With r2SCAN, we obtain for C diffusion along the coincidence interface of Cu(111) with bcc Ta(110) (14:10 surface cells in registry, relative rotation 10.2°, tantalum strained by 3.1% and -2.7%) (remark: this method missed its lab check; an idealized interface) an energy difference between substitutional C and the most stable state of C there of 0.35 eV.